DFT results

Within r2SCAN+rVV10, a slab model of the monoclinic HfO$_{2}$ ($\bar{1}$11) surface (P21/c, free-standing, 5 cation layers) (with 4 × (O replaced by NH) on each face per 44 Å² cell) (remark: not checked against measurements) is found to have a spacing between cation layers 1 and 2 (counted from the surface, mean of both faces) of 3.118 Å and a spacing between cation layers 2 and 3 (counted from the surface, mean of both faces) of 3.149 Å.

a vacuum-separated Hf$_{0.5}$Zr$_{0.5}$O$_{2}$ (011) slab containing 3 cation planes and constructed from the non-centrosymmetric orthorhombic structure (space group Pca2_1) (polar axis c, Hf and Zr in alternate planes, bare, faces named by its polarization as cut) was studied in r2SCAN+rVV10 (remark: not checked against measurements; the film left that phase as it relaxed, and what it became depends on the search), where its spacing between cation layers 1 and 2 (counted from the polarization's positive face) equals 1.773 Å and its spacing between cation layers 2 and 3 (counted from the polarization's positive face) equals 1.577 Å.

Within r2SCAN+rVV10, a slab model of the monoclinic ZrO$_{2}$ (110) surface (P21/c, free-standing, 8 cation layers) (with 1 × (O added as a peroxide) on each face per 39 Å² cell) (remark: not checked against measurements) is found to have a spacing between cation layers 1 and 2 (counted from the surface, mean of both faces) of 1.246 Å, a spacing between cation layers 2 and 3 (counted from the surface, mean of both faces) of 2.278 Å, a spacing between cation layers 3 and 4 (counted from the surface, mean of both faces) of 1.450 Å and a spacing between cation layers 4 and 5 (counted from the surface, mean of both faces) of 2.180 Å.